Calculated properties

formula	symmetry	functional	lowest optical vibration at Γ [cm⁻¹]	highest vibration at Γ, with the longitudinal shift [cm⁻¹]
Pb2B2O5	P1	r2SCAN+rVV10	43	1389